Li3AuO3 (space group P42/mnm)
functional: r2SCAN meta-GGA
high-frequency relative permittivity: 4.04
ionic dielectric constant: 8.27
optical index n: 2.01
refractive index anisotropy (Δn): 0.359
below-gap reflectance: 0.112
αel: 8.87 Å³ per formula unit

hexagonal InN, electrons in the conduction band
functional: HSE06+SOC
Seebeck coefficient at 600 K and a carrier concentration of 1e+18 cm⁻³: -253 uV/K
Seebeck coefficient at 600 K and a carrier concentration of 1e+19 cm⁻³: -101 uV/K

2H-AuAlO2 (space group P63/mmc)
functional: r2SCAN meta-GGA
1D u_rms(Au) at 298 K: 0.066 Å
1D u_rms(Al) at 298 K: 0.060 Å
1D u_rms(O) at 298 K: 0.065 Å

double perovskite Ba2MgMoO6
functional: r2SCAN meta-GGA
Fröhlich coupling constant α for electrons: 2.86
conduction-band polaron binding energy: 204 meV
m*_pol (electron): 2.3 mₑ
Fröhlich polaron coupling constant for holes: 3.88
E_bind of the hole polaron: 282 meV
m_pol (holes): 5.7 mₑ